We ran RPBE on r2SCAN+rVV10 geometries on a wurtzite AlN(0001) thin-film capacitor with its top and bottom Pt(111) electrodes shorted together (8 cation planes thick, fcc Pt strained to fit the film, abrupt single-domain model, with 1 N removed and 1 O added for each outermost cation at its top interface) (remark: not checked against measurements; an electrode reconstructed) and found that its average electron barrier of the two contacts, poled up minus poled down is -0.96 eV and its energy asymmetry between the polar states, E(P_up) − E(P_down) is 1.57 J m-2.
When a Pca2_1 Hf0.5Zr0.5O2(111) ferroelectric capacitor with Pt(111) electrodes under short-circuit boundary conditions (6 cation planes thick, ordered alloy, fcc Pt strained to fit the film, abrupt single-domain model, polarization counted from cubic fluorite, with Si in place of all the outermost cations at its top interface) is calculated with RPBE on r2SCAN+rVV10 geometries (remark: not checked against measurements; an electrode reconstructed; rough, as the potential in the film isn't linear), the average electron barrier of the two contacts, poled up minus poled down is -0.93 eV.